Simulation summary

Formula  Functional  C-N separation at the saddle point for the dissociating bond [Å]  Imaginary frequency of the transition state (magnitude, rigid slab) [cm⁻¹]  net Bader charge on the adsorbate in the activated complex [e]  ZPE correction to Ea,fwd [eV]
surface reaction CH3N_ads → CH3_ads + N_ads on CoSi2(110), Co/Si termination  rev-vdW-DF2  2.00  594  -1.62  -0.11
scission of surface-bound CHNH2 into surface-bound NH2 and CH on Ir(111)  rev-vdW-DF2  2.24  412  -0.37  -0.14
CH3NH2* → CH3* + NH2* on Ni/Si-terminated NiSi(111)  rev-vdW-DF2  2.56  197  -0.59  -0.25
the reaction CH2N* → CH2* + N* on Mo/N-terminated β-Mo2N(001)  rev-vdW-DF2  2.17  395  -1.41  -0.10
elementary step CNH2* → NH2* + C* on Al3Ta(110) with Al termination  rev-vdW-DF2  2.10  319  -2.57  -0.08
CHNC* → HCN* + C* on Mo(111)  rev-vdW-DF2  1.86  473  -1.90  -0.06
surface reaction CH2NH2* → CH2* + NH2* on the Si termination of HfSi(210) indexed with b < c < a  rev-vdW-DF2  2.22  338  -0.86  -0.14
elementary step CH2NCH* → CH2N* + CH* on θ-CuAl2(001) with Al termination  rev-vdW-DF2  2.06  356  -2.99  -0.11